Simulation summary

| Formula | Space group | Case | Theory | Work of adhesion to Fe(001) by PBEsol [J/m²] | Wetting ratio with Fe(001) by PBEsol |
|---|---|---|---|---|---|
| Ru2AuAl3 | P4/mmm, no. 123 | partner: Fe(001) | PBEsol | 2.89 | 0.46 |